First-principles data

Q: What does DFT (r2SCAN) give for Tl₂ZnGeS₄ in I4̄2m?
A: The calculated band gap E_g is 1.06 eV.

Q: What does MS2 give for magnesium selenide in P4₂/mnm (pressurized to 1.5 GPa)?
A: The calculated band gap E_g is 3.46 eV.
Experiment gives MgSe (zinc blende, F-43m) at ambient pressure a band gap of 4.05 eV (300 K).

Task: estimate the hybrid DFT (HSE06) result for NbPd in Pmma (at the lattice parameters of VPd).
Answer: calculated band gap E_g 0.00 eV

Q: What does DFT (r2SCAN) give for Ti₃C in Cmmm?
A: The calculated band gap E_g is 0.00 eV.

Task: estimate the hybrid DFT (HSE06) result for Co3Ni in Pm-3m (at 3 GPa).
Answer: calculated band gap E_g 0.00 eV

Q: What does optB88-vdW give for Hg₃Zn₃Se₄Te₂ in Cm?
A: The calculated band gap E_g is 0.00 eV.

Task: estimate the DFT-PBEsol result for potassium metaniobate in Amm2 (+2.4% equibiaxial strain in (001)).
Answer: calculated band gap E_g 1.94 eV

Task: estimate the PBEsol+DMFT result for AuCoPd₂As₂ in P4̄m2.
Answer: calculated band gap E_g 0.00 eV

Task: estimate the PBEsol+DMFT result for ordered TaW₀.₅Mo₀.₅N₂ in Pmm2.
Answer: calculated band gap E_g 0.00 eV

Q: What does hybrid DFT (HSE06) give for NaAlVO₄ in I4̄?
A: The calculated band gap E_g is 2.56 eV.

Q: What does HSE03 give for PdNiAuIn in Pmmm ((001) plane strained biaxially by -3%, remaining dimensions unchanged)?
A: The calculated band gap E_g is 0.00 eV.

Q: What does rev-vdW-DF2 give for ordered In₀.₅Al₀.₅Ag₃ in P4/mmm?
A: The calculated band gap E_g is 0.00 eV.